DFT results

Within PBE0@PBE, the (1 1 0) face of tin disulfide (SnS2) (I-42d, #122) (slab thickness = 10.8 Å) is found to have a calculated band gap of 3.28 eV. In experiments on bulk SnS2 (berndtite, P-3m1), the band gap is 2.1 eV.
Within GGA-PBEsol, the (110) surface of LuReNiAl (F-43m) (6.7 Å film) is found to have a surface energy of 1.69 J/m2.
NiCu2 intermetallic (C2/m, #12) was studied in GGA-PBE, where its volume equals 11.5 Å³/atom.
The (0 1 0) face of molybdenum diphosphide (MoP2) (Cmc21, #36) (slab thickness = 16.7 Å) was studied in GGA-PBE, where its density of states within about 0.2 eV of the Fermi level equals 0.229 states/eV per atom.
Within DFT-LDA, Bi replacing Ta (BiTa) in TiTaNb2N4 (titanium tantalum niobium nitride) (P3m1, #156) (1 out of 4) is found to have a density of states within about 0.4 eV of the Fermi level of 0.330 states/eV per atom.
The (11-20) face of GaAlO3 (gallium aluminum oxide) (R3c, #161) (slab thickness = 7.3 Å) was studied in GGA-PBEsol, where its mean distance to the nearest neighbour equals 1.845 Å, its distance between the film's outermost nuclei equals 6.841 Å and its shortest distance between two atoms equals 1.759 Å.
hexagonal diplatinum silicide was studied in GGA-PBEsol, where its density equals 16.12 g/cm³, its mean distance to the nearest neighbour equals 2.422 Å, its lattice constant a equals 6.491 Å, its lattice constant c equals 3.543 Å and its mean distance from Si to its 9 nearest neighbours equals 2.558 Å. Experimentally, it has a density of 16.271 g/cm³ (β, Fe2P type, X-ray density) and a = 6.54, c = 3.606 Å (β, Fe2P type).
Within GGA-PBE, the (1 1 0) face of B2 cobalt aluminide (slab thickness = 6.0 Å) (remark: doubtful: it includes the strain energy of another functional's geometry) is found to have a surface energy of 2.17 J/m2.